At the r²SCAN+U level, triclinic MnSbO2F4 (No. 1) shows a shear modulus μ of 40.1 GPa and a modulus of elasticity of 93 GPa.

According to r2SCAN, tetragonal In5RhLa (No. 123) has a shear modulus μ of 41 GPa and a modulus of elasticity of 104 GPa.

According to r2SCAN, tetragonal ZnNa2H4 (No. 82) has a shear modulus μ of 5 GPa and a modulus of elasticity of 14 GPa.

At the r2SCAN level, Sc2Ni2CuSi5 (Ibam) shows a shear modulus μ of 65.1 GPa and a modulus of elasticity of 170 GPa.